Y2PdTe [R3m] by r2SCAN+rVV10 → unscreened intraband plasma energy 2.31 eV, minimum Drude plasma frequency over polarization directions 2.17 eV, lowest bulk plasmon energy 13.48 eV, plasmonic figure of merit −ε′/ε″ at 633 nm 0.03, solar absorptance at zero transmittance 55 %, T_vis of a 10 nm film 58 %
CaScNi2P2 [P-3m1] by r²SCAN → unscreened intraband plasma energy 3.79 eV, minimum Drude plasma frequency over polarization directions 0.60 eV, lowest bulk plasmon energy 16.64 eV, solar absorptance at zero transmittance 49 %, T_vis of a 10 nm film 38 %, energy width ΔE of the hyperbolic window 0.15 eV
orthorhombic VCrB4 [Immm, orthorhombic] by r²SCAN → unscreened intraband plasma energy 3.82 eV, minimum Drude plasma frequency over polarization directions 3.39 eV, lowest bulk plasmon energy 11.25 eV, solar absorptance at zero transmittance 42 %, T_vis of a 10 nm film 23 %, energy width ΔE of the hyperbolic window 0.00 eV
cubic MgRuCuGa [F-43m, cubic] by r²SCAN → unscreened intraband plasma energy 5.81 eV, lowest bulk plasmon energy 17.55 eV, plasmonic figure of merit −ε′/ε″ at 633 nm 0.40, solar absorptance at zero transmittance 39 %, T_vis of a 10 nm film 37 %, mean imaginary dielectric constant ε₂ due to interband transitions at wavelengths of 800 to 2500 nm 24